DFT results

With r2SCAN meta-GGA, we obtain for C1 F1 La1 O3 in P6̄2m (+3.6% shear strain between [0001] and [11-20]) a frequency of the lowest Γ-point optical mode (negative values denote imaginary frequencies) of 54.76 cm-1, a ⟨ε∞⟩ of 3.105 and a directionally averaged long-wavelength refractive index of 1.762. With DFT (PBEsol), we obtain for LiMgSb in P63mc a frequency of the lowest Γ-point optical mode (negative values denote imaginary frequencies) of 58.74 cm-1, a ⟨ε∞⟩ of 10.92, a mean κ_lat (T = 300 K) of 2.981 W/m-K, an in-plane (⊥ c) lattice thermal conductivity at 300 K of 2.729 W/m-K, an average lattice thermal conductivity of the isotopically pure crystal at 300 K of 2.999 W/m-K and a directionally averaged long-wavelength refractive index of 3.304. With DFT (PBEsol), we obtain for beta-Ga₂O₃ (-1.2% biaxial strain in the (100) plane) a frequency of the lowest Γ-point optical mode (negative values denote imaginary frequencies) of 104.1 cm-1, a ⟨ε∞⟩ of 4.145 and a directionally averaged long-wavelength refractive index of 2.036. As measured, unstrained Ga2O3 (C2/m) has a refractive index of 1.84 (single crystal, at 980 nm, lower of two values). As measured, unstrained Ga2O3 (β, C2/m) has an electronic permittivity of 3.57. With PET-MAD-S 1.6 (machine-learned potential), we obtain for Bi2 Cu1 Ga3 Te2 in P4̄m2 a frequency of the lowest Γ-point optical mode (negative values denote imaginary frequencies) of 42.95 cm-1, a mean κ_lat (T = 300 K) of 10.90 W/m-K, an in-plane (⊥ c) lattice thermal conductivity at 300 K of 11.73 W/m-K, a lattice thermal conductivity in the c direction at 300 K of 9.242 W/m-K and an average lattice thermal conductivity of the isotopically pure crystal at 300 K of 11.05 W/m-K. With PET-MAD-S 1.6 (machine-learned potential), we obtain for alpha-WP₂ (+3% uniaxial strain along [100], other dimensions held) a frequency of the lowest Γ-point optical mode (negative values denote imaginary frequencies) of 129.1 cm-1. With r2SCAN meta-GGA, we obtain for chalcopyrite ZnGeP2 in I-42d (-0.5% biaxial strain in the (110) plane) a frequency of the lowest Γ-point optical mode (negative values denote imaginary frequencies) of 101.0 cm-1, a ⟨ε∞⟩ of 10.51 and a directionally averaged long-wavelength refractive index of 3.242. Experimentally, unstrained ZnGeP2 (chalcopyrite, I-42d) has an electronic permittivity of 10.07 and a refractive index of 3.09. With r2SCAN meta-GGA, we obtain for O7 Si2 Sn1 Zr1 in C2 a frequency of the lowest Γ-point optical mode (negative values denote imaginary frequencies) of 38.57 cm-1, a ⟨ε∞⟩ of 3.908 and a directionally averaged long-wavelength refractive index of 1.977. With DFT (PBEsol), we obtain for B2 N1 P1 in P4̄m2 a frequency of the lowest Γ-point optical mode (negative values denote imaginary frequencies) of 401.7 cm-1.